Computed values

When the H(i)-Ga(Hf) complex in HfZrO4 (Pc, no. 7) (polar orthorhombic phase, Hf and Zr in alternate (001) planes, charge -1, spin 1/2, about C1 symmetry, nucleus: O with 1 Ga at 1.87 Å, 1 Hf at 2.08 Å and 1 Zr at 2.13 Å, 1.87 Å from the atom with the most spin) is calculated with DD-PBE0 on HSE06 geometries (remark: this charge is never the stable one), the isotropic ¹⁷O HFCC is -57.6 MHz, the ¹⁷O anisotropic HFCC A_aniso (A∥ = A_iso + 2A_aniso) is -9.01 MHz, the ¹⁷O quadrupole coupling constant is -3.30 MHz and the integrated spin magnetization in the atom's Voronoi volume is 0.057 electrons. We ran DD-PBE0 on HSE06 geometries on the v(O) defect in A-La2O3 (charge -2, spin 1, on the O site with 4 La at a mean 2.39 Å, about C3v symmetry, nucleus: O with 4 La at 2.35 to 2.48 Å, 8.49 Å from the atom with the most spin) and found that its isotropic ¹⁷O HFCC is 2.38 MHz, its ¹⁷O anisotropic HFCC A_aniso (A∥ = A_iso + 2A_aniso) is 0.17 MHz, its ¹⁷O quadrupole coupling constant is -0.54 MHz and its integrated spin magnetization in the atom's Voronoi volume is -0.003 electrons. When the Sc(Hf)-Sc(Hf) complex in baddeleyite-type HfO2 (charge -1, spin 1/2, about C1 symmetry, nucleus: O with 2 Sc at 2.14 to 2.17 Å and 1 Hf at 2.21 Å, with the most spin) is calculated with HSE06 hybrid DFT (remark: this charge is never the stable one), the isotropic ¹⁷O HFCC is -43.1 MHz, the ¹⁷O anisotropic HFCC A_aniso (A∥ = A_iso + 2A_aniso) is -126 MHz, the ¹⁷O quadrupole coupling constant is -15.2 MHz, the electric field gradient asymmetry parameter is 0.04, the integrated spin magnetization in the atom's Voronoi volume is 0.863 electrons and the s-projected spin magnetization within the atom's PAW sphere is 0.012 electrons. We ran PBEsol on HSE06 geometries on Ca on Al's site next to interstitial Cu in α-Al2O3 (R-3c) (charge +1, spin 1/2, about C1 symmetry, nucleus: O with 4 Al at 1.88 to 2.09 Å and 1 Cu at 2.02 Å, 2.02 Å from the atom with the most spin) and found that its isotropic ¹⁷O HFCC is -10.9 MHz, its ¹⁷O anisotropic HFCC A_aniso (A∥ = A_iso + 2A_aniso) is -7.79 MHz, its ¹⁷O quadrupole coupling constant is 1.68 MHz and its integrated spin magnetization in the atom's Voronoi volume is 0.040 electrons. When the S(O)-Mg(Ga) complex in monoclinic Ga2O3 (charge 0, spin 1/2, on the O site with 3 Ga at a mean 1.91 Å and the Ga site with 6 O at a mean 2.00 Å, about C1 symmetry, nucleus: O with 3 Ga at 1.88 to 2.04 Å, 2.49 Å from the atom with the most spin) is calculated with r²SCAN on HSE06 geometries (remark: this charge is never the stable one; in a test radical the isotropic part was over 25% off the all-electron value), the isotropic ¹⁷O HFCC is -96.6 MHz and the ¹⁷O anisotropic HFCC A_aniso (A∥ = A_iso + 2A_aniso) is -43.8 MHz. We ran HSE06 hybrid DFT on the F(i)-Ge(Zr) complex in baddeleyite (ZrO2) (charge 0, spin 1/2, about C1 symmetry, nucleus: O with 1 O at 2.07 Å and 3 Zr at 2.21 to 2.25 Å, part of the defect and with the most spin) (remark: a lower, rearranged state exists) and found that its isotropic ¹⁷O HFCC is -56.0 MHz, its ¹⁷O anisotropic HFCC A_aniso (A∥ = A_iso + 2A_aniso) is -98.3 MHz, its ¹⁷O quadrupole coupling constant is -9.18 MHz, its electric field gradient asymmetry parameter is 0.14, its integrated spin magnetization in the atom's Voronoi volume is 0.617 electrons and its s-projected spin magnetization within the atom's PAW sphere is 0.011 electrons. When F on O's site next to La on Hf's site in HfSiO4 (I41/amd) (charge -1, spin 1/2, about Cs symmetry, nucleus: O with 1 Si at 1.65 Å and 2 Hf at 2.08 to 2.27 Å, 1.65 Å from the atom with the most spin, mean of 2 alike) is calculated with PBEsol on HSE06 geometries (remark: this charge is never the stable one), the isotropic ¹⁷O HFCC is -54.6 MHz, the ¹⁷O anisotropic HFCC A_aniso (A∥ = A_iso + 2A_aniso) is -7.46 MHz, the ¹⁷O quadrupole coupling constant is 2.84 MHz and the integrated spin magnetization in the atom's Voronoi volume is 0.058 electrons. When the S(O)-F(O) complex in α-quartz SiO2 (P3_221, no. 154) (charge 0, spin 1/2, about C1 symmetry, nucleus: O with 2 Si at 1.61 to 1.62 Å, 1.62 Å from the atom with the most spin) is calculated with PBEsol on HSE06 geometries (remark: this charge is never the stable one), the isotropic ¹⁷O HFCC is -66.2 MHz, the ¹⁷O anisotropic HFCC A_aniso (A∥ = A_iso + 2A_aniso) is -10.4 MHz, the ¹⁷O quadrupole coupling constant is -5.07 MHz and the integrated spin magnetization in the atom's Voronoi volume is 0.071 electrons.